Calculated properties

* rhombohedral OsBaCl<sub>6</sub> (R-3m): r2SCAN+rVV10 sizes of spin moments (with spin-orbit coupling, Os) 1.02 μB